Ca2TmGaSe5 (#36) / r²SCAN+rVV10 / energy of formation -1.81 eV/atom
Nb7Co6 (R-3m) / r²SCAN / energy of formation -0.08 eV/atom
BaSrAuN (#63) / r²SCAN / energy of formation -0.75 eV/atom
CeCo9Si4 (#140) / r²SCAN / energy of formation -0.39 eV/atom